Calculated properties

fully dehydroxylated α-quartz SiO2(0001) (siloxane-terminated), band of the antisymmetric C-H stretch of CH3 bonded to N (the higher in wavenumber of 2 such; one mode per cell) at the reacting site after the step SiMe3(NMe2) → SiMe3* + NMe2*, cell covering 1.4 square nanometres / rev-vdW-DF2 (remark: not checked against measurements; the product may have lower forms) / IR intensity per cell with the field normal to the surface 0.7 km/mol
hydroxylated monoclinic HfO2(-111) slab carrying 2.3 terminal OH groups, 2.3 bridging OH groups and 2.3 H2O molecules per square nanometer of surface, N atom (bonded to 2 C, and to Hf of the surface) of intact adsorbed pyridine, surface coverage 0.76 nm⁻² / PBEsol ΔSCF on r²SCAN+rVV10 geometries (remark: its lab check passed, but had no case like this) / BE(N 1s) relative to E_vac of the surface prior to adsorption (single-line experimental calibration) 404.96 eV